Calculations on Pt4Ni4Ga [I4/mmm, tetragonal] with r²SCAN (remark: doubtful) yield a Hill-averaged shear modulus GH of 90.95 GPa, an E_VRH of 240.7 GPa, a c11 of 367.6 GPa, a c12 of 134.0 GPa, a c13 of 181.7 GPa and a c33 of 312.4 GPa. Calculations on MnRhPtAl [F-43m, cubic] with r²SCAN (remark: doubtful: the cell is unstable against strain in DFT) yield a Hill-averaged shear modulus GH of 70.84 GPa, an E_VRH of 189.8 GPa, a c11 of 243.0 GPa, a c12 of 174.3 GPa, a c44 of 114.5 GPa and a Poisson's ratio (Voigt–Reuss–Hill average) of 0.340. With SevenNet-l3i5 (machine-learned potential), we obtain for SrIrZn2 [P63/mmc] a Hill-averaged shear modulus GH of 15.75 GPa, an E_VRH of 43.93 GPa, a c11 of 124.3 GPa, a c12 of 98.56 GPa, a c13 of 32.69 GPa and a c33 of 86.79 GPa. With MACE-MPA-0 (machine-learned potential), we obtain for CoNiCu2 [R-3m, rhombohedral] a Hill-averaged shear modulus GH of 74.48 GPa, an E_VRH of 194.2 GPa, a c11 of 304.8 GPa, a c12 of 128.5 GPa, a c13 of 80.53 GPa and a c33 of 299.1 GPa. With Stillinger-Weber (force field), we obtain for ordered Cd0.6Hg0.4S0.8Te0.2 [Imm2, orthorhombic] a Hill-averaged shear modulus GH of 28.27 GPa, an E_VRH of 73.08 GPa, a Poisson's ratio (Voigt–Reuss–Hill average) of 0.292, a longitudinal wave speed cL in a polycrystal of 3.934 km s⁻¹, a shear sound speed (polycrystalline) of 2.131 km s⁻¹ and a θD^el of 237.4 K. Calculations on W4Re3MoSn4 [Amm2] with SevenNet-l3i5 (machine-learned potential) yield a Hill-averaged shear modulus GH of 37.11 GPa, an E_VRH of 103.0 GPa, an ω_max(Γ) of the simulation cell of 188.9 cm⁻¹, an E_mix (ref. WMoSn and WReSn, both I4/mmm) of 32.37 meV atom⁻¹, a Poisson's ratio (Voigt–Reuss–Hill average) of 0.388 and a longitudinal wave speed cL in a polycrystal of 3.886 km s⁻¹. Calculations on Fe2Ni3Al3 [Amm2, orthorhombic] with PET-OMat-S (machine-learned potential) yield a Hill-averaged shear modulus GH of 64.05 GPa, an E_VRH of 170.3 GPa, an ω_max(Γ) of the simulation cell of 370.5 cm⁻¹, a Poisson's ratio (Voigt–Reuss–Hill average) of 0.329, a longitudinal wave speed cL in a polycrystal of 6.238 km s⁻¹ and a shear sound speed (polycrystalline) of 3.147 km s⁻¹. With GGA-PBEsol, we obtain for ordered GeTe1.5S0.5 [C2, monoclinic] a Hill-averaged shear modulus GH of 11.45 GPa, an E_VRH of 28.75 GPa, an ω_max(Γ) of the simulation cell of 346.3 cm⁻¹, an E_mix (ref. GeS2 and GeTe2, both I-42d) of 6.952 meV atom⁻¹, a Poisson's ratio (Voigt–Reuss–Hill average) of 0.256 and a longitudinal wave speed cL in a polycrystal of 2.582 km s⁻¹. With PET-OMat-S (machine-learned potential), we obtain for Co2NiAl3 [Cmmm, orthorhombic] a Hill-averaged shear modulus GH of 67.89 GPa, an E_VRH of 179.3 GPa, a Poisson's ratio (Voigt–Reuss–Hill average) of 0.321, a longitudinal wave speed cL in a polycrystal of 6.515 km s⁻¹, a shear sound speed (polycrystalline) of 3.349 km s⁻¹ and a θD^el of 490.8 K. With SevenNet-0 (machine-learned potential), we obtain for Cs2OsO2F4 [C2/m, monoclinic] a Hill-averaged shear modulus GH of 6.23 GPa, an E_VRH of 16.72 GPa, a Poisson's ratio (Voigt–Reuss–Hill average) of 0.341, a longitudinal wave speed cL in a polycrystal of 2.221 km s⁻¹, a shear sound speed (polycrystalline) of 1.090 km s⁻¹ and a θD^el of 134.6 K. Calculations on Fe9Se4S4 [I4/mmm, tetragonal] with SevenNet-l3i5 (machine-learned potential) yield a Hill-averaged shear modulus GH of 13.39 GPa, an E_VRH of 38.47 GPa, an ω_max(Γ) of the simulation cell of 393.4 cm⁻¹ and a Poisson's ratio (Voigt–Reuss–Hill average) of 0.436. With MACE-MPA-0 (machine-learned potential), we obtain for Cr5Ir4 [I4/mmm, tetragonal] a Hill-averaged shear modulus GH of 123.0 GPa, an E_VRH of 305.4 GPa, a c11 of 365.6 GPa, a c12 of 96.47 GPa, a c13 of 133.5 GPa and a c33 of 318.6 GPa. Calculations on Sc6In2O [Fm-3m] with SevenNet-l3i5 (machine-learned potential) yield a Hill-averaged shear modulus GH of 33.69 GPa, an E_VRH of 87.56 GPa, a c11 of 109.5 GPa, a c12 of 54.47 GPa, a c44 of 38.55 GPa and a Poisson's ratio (Voigt–Reuss–Hill average) of 0.300. With MACE-MPA-0 (machine-learned potential), we obtain for Mg2ZnCd3Se4Te2 [Cm] a Hill-averaged shear modulus GH of 16.03 GPa, an E_VRH of 42.60 GPa, an ω_max(Γ) of the simulation cell of 274.1 cm⁻¹, an E_mix (ref. MgZn2Se2Te and MgCd2Se2Te, both Cmc21) of -2.209 meV atom⁻¹, a Poisson's ratio (Voigt–Reuss–Hill average) of 0.329 and a longitudinal wave speed cL in a polycrystal of 3.657 km s⁻¹. Calculations on Pb2CdSeTe2 [P3m1] with PET-MAD-S 1.6 (machine-learned potential) yield a Hill-averaged shear modulus GH of 15.13 GPa, an E_VRH of 40.47 GPa, a c11 of 61.51 GPa, a c12 of 36.49 GPa, a c13 of 31.68 GPa and a c33 of 53.52 GPa. Calculations on MgZr2Pt [P4mm, tetragonal] with EAM (force field) yield a Hill-averaged shear modulus GH of 21.55 GPa, an E_VRH of 60.64 GPa, a c11 of 123.1 GPa, a c12 of 95.32 GPa, a c13 of 108.4 GPa and a c33 of 110.4 GPa. With MACE-MPA-0 (machine-learned potential), we obtain for ordered ScPd4ZnIn0.5Ga1.5 [Immm, orthorhombic] (remark: doubtful: it relaxed to a cell whose proportions differ from the given one's by over 8%) a Hill-averaged shear modulus GH of 30.44 GPa, an E_VRH of 84.06 GPa, an ω_max(Γ) of the simulation cell of 231.8 cm⁻¹, an E_mix (ref. ScPd4ZnGa2 and ScPd4ZnIn2, both Immm) of 2.990 meV atom⁻¹, a Poisson's ratio (Voigt–Reuss–Hill average) of 0.381 and a longitudinal wave speed cL in a polycrystal of 4.163 km s⁻¹. Calculations on Zr4NbZn3 [P4/mmm, tetragonal] with SevenNet-0 (machine-learned potential) (remark: doubtful: it relaxed to a cell whose proportions differ from the given one's by over 8%) yield a Hill-averaged shear modulus GH of 10.63 GPa, an E_VRH of 30.79 GPa, a c11 of 105.2 GPa, a c12 of 98.79 GPa, a c13 of 94.41 GPa and a c33 of 101.4 GPa. Calculations on ordered BeZnTe1.5S0.5 [Cm, monoclinic] with PET-OMat-S (machine-learned potential) yield a Hill-averaged shear modulus GH of 27.53 GPa, an E_VRH of 70.31 GPa, an ω_max(Γ) of the simulation cell of 473.6 cm⁻¹, an E_mix (ref. BeZnTe2 and BeZnS2, both R3m) of 82.24 meV atom⁻¹, a Poisson's ratio (Voigt–Reuss–Hill average) of 0.277 and a longitudinal wave speed cL in a polycrystal of 4.261 km s⁻¹. Calculations on VCrMnGe [F-43m, cubic] with MACE-MPA-0 (machine-learned potential) yield a Hill-averaged shear modulus GH of 71.74 GPa, an E_VRH of 189.1 GPa, a c11 of 256.5 GPa, a c12 of 131.0 GPa, a c44 of 78.42 GPa and a Poisson's ratio (Voigt–Reuss–Hill average) of 0.318. Calculations on Co4Al5Si [C2/m, monoclinic] with PET-OMat-S (machine-learned potential) yield a Hill-averaged shear modulus GH of 79.57 GPa, an E_VRH of 201.8 GPa, a Poisson's ratio (Voigt–Reuss–Hill average) of 0.268, a longitudinal wave speed cL in a polycrystal of 7.105 km s⁻¹, a shear sound speed (polycrystalline) of 4.000 km s⁻¹ and a θD^el of 559.0 K. With EAM (force field), we obtain for Pd2PtAl [P4/mmm, tetragonal] a Hill-averaged shear modulus GH of 54.36 GPa, an E_VRH of 149.6 GPa, an E_mix (ref. Pt3Al and Pd3Al, both Pm-3m) of 30.47 meV atom⁻¹, a Poisson's ratio (Voigt–Reuss–Hill average) of 0.376, a longitudinal wave speed cL in a polycrystal of 4.754 km s⁻¹ and a shear sound speed (polycrystalline) of 2.118 km s⁻¹. Calculations on MgZnGe2P4 [I-4] with PET-OMat-S (machine-learned potential) yield a Hill-averaged shear modulus GH of 38.94 GPa, an E_VRH of 98.03 GPa, a c11 of 104.3 GPa, a c12 of 49.45 GPa, a c13 of 50.66 GPa and a c33 of 99.70 GPa. With SevenNet-0 (machine-learned potential), we obtain for IrCo2Cu2Al5 [C2/m, monoclinic] a Hill-averaged shear modulus GH of 37.56 GPa, an E_VRH of 101.1 GPa, a Poisson's ratio (Voigt–Reuss–Hill average) of 0.346, a longitudinal wave speed cL in a polycrystal of 4.805 km s⁻¹, a shear sound speed (polycrystalline) of 2.332 km s⁻¹ and a θD^el of 325.6 K.